First-principles data

When an Ag atom occupying a Pd lattice site (Ag_Pd) in Ga2LaPdRh (I-4m2) (1 in 5) is calculated with r²SCAN, the lattice constant a is 4.247 Å, the lattice constant c is 10.67 Å, the mean distance from the doped site to its 4 nearest neighbours is 2.559 Å and the change in volume per atom is 0.625 %.
We ran r2SCAN+D3(BJ) on a Si atom occupying a Sb lattice site (Si_Sb) in AsSbTe3 (C2/m) (1 in 6) and found that its lattice constant a is 14.69 Å, its lattice constant b is 4.112 Å, its lattice constant c is 10.23 Å, its mean distance from the doped site to its 6 nearest neighbours is 2.810 Å and its change in volume per atom is -1.973 %.
When Rb2WF4Cl2 (C2/m) is calculated with r²SCAN, the lattice constant a is 12.12 Å, the lattice constant b is 6.276 Å and the lattice constant c is 5.071 Å.
When a Te atom occupying a Ti lattice site (Te_Ti) in tetragonal O3PbTi (1 in 8) is calculated with HSE06, the lattice constant a is 3.861 Å, the lattice constant c is 4.706 Å, the mean distance from the doped site to its 5 nearest neighbours is 2.063 Å and the change in volume per atom is 3.362 %.
We ran r²SCAN on BiC2Hf4Sn (P-6m2) and found that its lattice constant a is 3.381 Å and its lattice constant c is 14.33 Å.
We ran r²SCAN on CGe2Si7 (Cm) and found that its lattice constant a is 6.506 Å, its lattice constant b is 3.757 Å, its lattice constant c is 15.51 Å, its density is 3.132 g/cm³, its mean distance to the nearest neighbour is 2.232 Å and its mean distance from Ge to its 4 nearest neighbours is 2.322 Å.
We ran r²SCAN on a Cr atom occupying a Cu lattice site (Cr_Cu) in stannite CdCu2GeTe4 (1 in 8) and found that its lattice constant a is 6.212 Å, its lattice constant c is 12.07 Å, its mean distance from the doped site to its 4 nearest neighbours is 2.705 Å and its change in volume per atom is 1.580 %.
We ran r2SCAN+D3(BJ) on AlTe (C2/m) and found that its lattice constant a is 18.00 Å, its lattice constant b is 4.092 Å, its lattice constant c is 10.71 Å, its density is 4.078 g/cm³, its mean distance to the nearest neighbour is 2.603 Å and its β of the conventional cell is 106.7 °.